We ran PBEsol on HSE06 geometries on the S_N-Ge_Al complex in aluminum nitride (charge -1, spin 1/2, about Cs symmetry, nucleus: S with 3 Al at 2.18 to 2.20 Å and 1 Ge at 2.52 Å, part of the defect, 2.52 Å from the atom with the most spin) (remark: the sign means little, as η is near 1) and found that its e²Qq/h of ³³S is 0.44 MHz.

We ran DFT-HSE06 on the S_O-Mg_Ga complex in beta-gallium oxide (space group #12) (charge 0, spin 1/2, on the O site with 3 Ga at a mean 1.91 Å and the Ga site with 6 O at a mean 2.00 Å, about C1 symmetry, nucleus: S with 2 Ga at 2.21 to 2.33 Å, 1 O at 2.49 Å and 1 Mg at 2.55 Å, part of the defect and with the most spin) (remark: this charge is never the stable one) and found that its e²Qq/h of ³³S is -31.0 MHz, its η_EFG is 0.47, its spin density integrated over the atom's Voronoi cell is 0.602 electrons, its Ns↑ − Ns↓ in the atom's PAW sphere is 0.020 electrons, its Np↑ − Np↓ in the atom's PAW sphere is 0.391 electrons and its d-orbital spin population in the atom's PAW sphere is 0.002 electrons.

When Mg on Hf's site next to S on O's site in monoclinic HfO2 (space group P21/c) (charge +1, spin 1/2, on the O site with 3 Hf at a mean 2.08 Å, about C1 symmetry, nucleus: S with 1 O at 1.61 Å, 1 Mg at 2.43 Å and 2 Hf at 2.70 to 2.95 Å, part of the defect and with the most spin) is calculated with DFT-HSE06 (remark: this charge is never the stable one), the e²Qq/h of ³³S is 52.3 MHz, the η_EFG is 0.64, the spin density integrated over the atom's Voronoi cell is 0.608 electrons, the Ns↑ − Ns↓ in the atom's PAW sphere is 0.027 electrons, the Np↑ − Np↓ in the atom's PAW sphere is 0.392 electrons and the d-orbital spin population in the atom's PAW sphere is 0.007 electrons.

When the S_O-Hf_Si complex in α-quartz silica (charge -1, spin 1/2, about C1 symmetry, nucleus: S with 1 Si at 2.06 Å and 1 Hf at 2.42 Å, part of the defect, 2.42 Å from the atom with the most spin) is calculated with r2SCAN on HSE06 geometries (remark: this charge is never the stable one), the e²Qq/h of ³³S is -14.1 MHz and the spin density integrated over the atom's Voronoi cell is 0.117 electrons.

We ran DD-PBE0 on HSE06 geometries on the v_O-S_O complex in zinc oxide (charge +1, spin 1/2, about Cs symmetry, nucleus: S with 4 Zn at 2.24 to 2.30 Å, part of the defect, 2.24 Å from the atom with the most spin) (remark: this charge is never the stable one) and found that its e²Qq/h of ³³S is -5.85 MHz and its spin density integrated over the atom's Voronoi cell is 0.047 electrons.